Calculated properties

Within G₀W₀@r2SCAN, with the vacuum from r2SCAN, the (21-34) surface of Sc3AlO6 (R-3) is found to have a one-shot GW electron affinity at the most stable facet of 0.30 eV and a G0W0 ionization potential of the most stable surface of 7.57 eV.

A (001) slab of MgZrN₂ (No. 141) was studied in G₀W₀@r2SCAN, with the vacuum from r2SCAN, where its one-shot GW electron affinity at the most stable facet equals 3.38 eV and its G0W0 ionization potential of the most stable surface equals 5.04 eV.